Simulation summary

| crystal | space group | case | method | remark | result |
|---|---|---|---|---|---|
| K5Te3 | I4/m | holes in the valence band | r2SCAN + SOC | The undoped crystal's own electrons and holes change the coefficient by 10 μV/K or more up to 10¹⁹ per cm³ at 300 K, up to 10²¹ at 600 K and up to 10²¹ at 900 K, and the second set's often at heavier doping and lower temperature too. Those values, of which some even have their sign reversed, hang on the gap, and on giving electrons and holes the same relaxation time. r2SCAN usually makes a gap too narrow. HSE06 gives these bands a gap of 0.74 eV; The holes are so heavy that they may hop rather than move in bands, which the calculation assumes | thermopower at 900 K for a doping level of 1e+21 cm⁻³ 21 uV/K |
| Y2Zr8O19 | P-4m2 | holes in the valence band | r2SCAN + SOC | The holes are so heavy that they may hop rather than move in bands, which the calculation assumes | thermopower at 900 K for a doping level of 1e+18 cm⁻³ 784 uV/K; thermopower at 900 K for a doping level of 1e+19 cm⁻³ 585 uV/K; thermopower at 900 K for a doping level of 1e+20 cm⁻³ 387 uV/K; thermopower at 900 K for a doping level of 1e+21 cm⁻³ 189 uV/K |
| hexagonal Ge2Sb2Te5 | P-3m1 | holes | HSE06 + SOC | - | thermopower at 900 K for a doping level of 1e+18 cm⁻³ 97 uV/K; thermopower at 900 K for a doping level of 1e+21 cm⁻³ 95 uV/K |
| Nb4AlC3 | P63/mmc | holes | HSE06 + SOC | - | thermopower at 900 K for a doping level of 1e+18 cm⁻³ -38 uV/K; thermopower at 900 K for a doping level of 1e+19 cm⁻³ -38 uV/K; thermopower at 900 K for a doping level of 1e+20 cm⁻³ -37 uV/K; thermopower at 900 K for a doping level of 1e+21 cm⁻³ -36 uV/K |